Computed values

Formula & Symmetry & Functional & Result \\
\hline
Ca$_{2}$LuTaN$_{4}$ & P2/c & HSE06 hybrid DFT & computed least direct gap 1.82 eV; density 7.81 g/cm³; energy above competing phases 13 meV/atom \\
scandium zirconate (Sc$_{4}$Zr$_{3}$O$_{12}$) & P-1 & r2SCAN meta-GGA & net moment 0.0 μB/atom \\